DFT results

formula & system & method & remark & result \\
\hline
amorphous In-Zn mixed oxide with a molar In-to-Zn ratio of 1:3 & Zn atom (bonded to 4 O; 3.65 Å from the defect) at an O vacancy (charge +2; the missing O was bonded to 3 In and 1 Zn; nearest metals Zn at 1.7 Å, In at 2.6 Å, In at 2.7 Å, In at 2.8 Å and Zn at 3.2 Å) & HSE06 on r2SCAN geometries & such values missed their lab check; a learned potential made the glass; includes a lasting rearrangement of the glass; the sign means little, as η is near 1 & ⁶⁷Zn C_Q -16.0 MHz \\
gadolinium-doped Al$_{0.75}$Sc$_{0.25}$N, rocksalt phase, doping level 4.17% of cation sites & stress-free, one quasi-random Al34Sc12Gd2N48 cell & r2SCAN & not checked against measurements & unit-cell edge length a 4.229 Å \\
Y substituting for Hf paired with an O vacancy at the 180° domain wall on (010) in polar orthorhombic (Pca2₁) HfO$_2$ & with the tetragonal pattern reversed and the polar layers in register, which is locally Pbca, charge +1, defect at (0, 0, 0) and (-0.25, -0.25, -0.25) of the non-polar parent's cell, 3-fold O site, one defect per 53 Å² of wall, wall moving with oxygen crossing the cation plane & r2SCAN+rVV10 & not checked against measurements & energy barrier for moving the defect-free domain wall over the same wall area 0.826 eV \\
Cl-terminated Si(001)-(2×1) under −1.5% biaxial strain & reaction SiCl2(g) + Cl* → SiCl3* (insertion in a surface bond) at a surface Si atom, 2.29 nm² cell & r2SCAN+rVV10 & not checked against measurements & energy of adsorption before reaction, with negative values for bound states -0.28 eV; energy of reaction, from isolated reactants to product -1.56 eV \\